Computed values

one adsorbed Ir atom at a B-type step (triangular microfacet) of Ir(111) with an alternating Ir–Al step edge was studied in r²SCAN+rVV10 (remark: this method missed its lab check on barriers; the adatom is metastable, as it's lower once it enters or rearranges the surface; the added element's arrangement is assumed), where its terrace migration energy for hopping, upper terrace equals 0.308 eV, its energy barrier for hops parallel to the step, at its lower edge equals 0.868 eV, its additional step-edge barrier for hopping down, taken as descent saddle energy minus terrace saddle energy equals 0.103 eV and its Ehrlich–Schwoebel barrier for exchange (step-descent saddle energy minus terrace saddle energy) equals -0.647 eV. S on O's site in monoclinic HfO2 (space group P21/c) (charge -1, spin 1/2, on the O site with 3 Hf at a mean 2.08 Å, about C1 symmetry, nucleus: Hf with 6 O at 2.14 to 2.26 Å and 1 S at 2.39 Å, with the most spin) was studied in HSE06 hybrid DFT (remark: hardly checked against measurements for such a metal; the orbital term is left out, and may be large; the isotropic part lacks core polarization), where its hafnium-177 hyperfine interaction tensor eigenvalue closest to zero equals -13.9 MHz, its intermediate-magnitude principal value of the ¹⁷⁷Hf hyperfine tensor equals -26.7 MHz and its largest-magnitude principal value of the ¹⁷⁷Hf hyperfine tensor equals -39.0 MHz. Within HSE06 on r²SCAN geometries, an O atom (bonded to 2 In, 1 Ga and 1 Zn; 3.95 Å from the defect) at interstitial H (charge -1; as a hydroxyl; nearest metals Zn at 2.3 Å, Ga at 2.4 Å, Zn at 2.9 Å, In at 2.9 Å and Ga at 3.0 Å) in a-InGaZnO (In:Ga:Zn = 1:2:1) (remark: such values missed their lab check; a learned potential made the glass; metals trap two of the electrons, and in HSE06 such forms are almost never as stable as charge +1; includes a lasting rearrangement of the glass) is found to have a ¹⁷O quadrupole coupling constant (C_Q) of 3.52 MHz. Within DFT-LDA, cerium-doped Hf0.5Zr0.5O2 in the polar Pca2_1 phase, Ce on 6.25% of cation sites ((001) film, εxx = εyy = +2%, single SQS cell (Hf15Zr15Ce2O64), lowest unconstrained switching pathway found, 32 f.u. switched) (remark: not checked against measurements; the path passes a structure below both polar states; its saddle is one of uniform reversal) is found to have a barrier height for polarization switching of 24.0 meV per formula unit. tetragonal P42/nmc Hf0.5Zr0.5O2 with Sn substituting 6.25% of the cations (0 GPa, Hf15Zr15Sn2O64 quasirandom supercell, single configuration) was studied in r²SCAN+rVV10, where its crystallographic density equals 8.238 g/cm³ and its effective infrared-active mode frequency equals 159 cm⁻¹. N_i in α-aluminum oxide (space group R-3c) (charge +2, spin 1/2, about C1 symmetry, nucleus: Al with 6 O at 1.84 to 2.03 Å, 2.6 Å from the atom with the most spin) was studied in DD-PBE0 on HSE06 geometries (remark: a lower, rearranged state exists; the isotropic part lacks core polarization), where its ²⁷Al Fermi contact coupling A_iso equals 16.8 MHz and its ²⁷Al anisotropic hyperfine constant b (A∥ = a + 2b) equals 1.72 MHz. Within HSE06 on r²SCAN geometries, an O atom (bonded to 2 In and 1 Ga; 2.18 Å from the defect) at an O vacancy (charge 0; the missing O was bonded to 1 In, 1 Ga and 1 Zn; nearest metals Ga at 1.4 Å, Zn at 1.8 Å, In at 2.2 Å, Zn at 3.0 Å and In at 3.5 Å) in a-InGaZnO4 at a low density of 5.24 g/cm³ (remark: such values missed their lab check; a learned potential made the glass) is found to have a ¹⁷O quadrupole coupling constant (C_Q) of 4.06 MHz. the first transition state in the aqueous cleavage of the Ge-O bond of Ge(OH)2F-OSiH3 (a cluster model of SiGe's oxide) by HF2⁻ (3 further explicit waters, etchant at 1 mol/L, associative path; at this point: Ge-F forms) was studied in B3LYP-D4/C-PCM, where its length of the Ge–O bond to the leaving group equals 1.756 Å, its absolute value of the imaginary frequency equals 59 cm⁻¹, its forming Ge–F bond distance equals 2.692 Å and its attack angle relative to the bond to the leaving group equals 82 deg. Within r²SCAN + Kubo-Greenwood on PBEsol geometries, randomly distributed substitutional Si on Co sites in cobalt (space group P63/mmc) (3.1 defects per 100 lattice sites, initialized ferromagnetically, no phonons, orientationally averaged) (remark: not checked against measurements; functionals differ widely on it; this functional tends to overestimate metals' moments) is found to have a spin-resolved residual resistivity for spin aligned with the starting magnetization of 20 μΩ·cm and a residual resistivity ρ_↓ of the spin channel antiparallel to the initial magnetic moments of 86 μΩ·cm. the reaction Rh(acac)3* + O* → Rh(acac)2* + CH3C(O)2CHC(CH3)O* on Rh(111) (acac: acetylacetonate) was studied in RPBE//rev-vdW-DF2 (remark: this method puts whole depositions too far uphill), where its ΔrE for separately adsorbed species equals 0.37 eV. Within HSE06 hybrid DFT, Fe on Sn's site in rutile SnO2 (space group P42/mnm) (charge +1, spin 3/2, about D2h symmetry, nucleus: Sn with 6 O at 2.04 to 2.12 Å, 3.17 Å from the atom with the most spin, mean of 2 alike) (remark: the ground state is unsure) is found to have a Voronoi spin population of the atom of 0.008 electrons, a PAW-sphere s spin population of the atom of 0.006 electrons and an atomic p spin population ρp (PAW sphere) of 0.006 electrons. gaseous Ru(CO)4(N2) was studied in PBE0-D3(BJ), where its electric dipole moment equals 1.09 D, its HOMO level equals -6.94 eV, its calculated E_LUMO − E_HOMO equals 5.18 eV, its zero-point energy (ZPE) equals 107.9 kJ mol⁻¹, its S° at T = 298 K equals 451 J/(mol K) and its harmonic frequency of the strongest IR band equals 2093 cm⁻¹. the gas-phase dissociation GeH3⁺ → GeH2⁺ (as loosely held pieces) + H was studied in ωB97M-V//ωB97X-D3(BJ) (remark: not checked against measurements), where its ΔE of dissociation at 0 K equals 3.20 eV. Within a collision-limit estimate on CCSD(T)//PBE0-D3(BJ), the gas-phase reaction SnF(OH)3 → Sn(OH)3 + F (remark: not checked against measurements) is found to have a log₁₀ of the upper-bound high-pressure-limit rate coefficient in s⁻¹ at 200 °C of -35.5, a log₁₀ of the upper-bound high-pressure-limit rate coefficient in s⁻¹ at 300 °C of -26.4 and a log₁₀ of the upper-bound high-pressure-limit rate coefficient in s⁻¹ at 400 °C of -20.0. the gas-phase reaction AlF2Cl → AlFCl + F was studied in CCSD(T)//PBE0-D3(BJ) (remark: not checked against measurements), where its bond dissociation enthalpy (BDE) at 298 K equals 646.5 kJ mol⁻¹. the reaction IrCl3(g) + SiH4(g) → Ir(SiH3)Cl2(g) + HCl(g) was studied in r²SCAN-D4//ωB97X-D3(BJ) (remark: not checked against measurements; strong spin-orbit coupling is left out), where its enthalpy change from the isolated reactants to the transition state of step 1 of 2 on the S = 1 surface at 298 K equals -109.4 kJ mol⁻¹.